DFT results

| crystal | space group | functional | ΔH_f [eV atom⁻¹] |
|---|---|---|---|
| Sc4NO3 | No. 221 | GAM | -2.15 |
| Sn5S2SeTe2 | I4mm | LAK | -0.26 |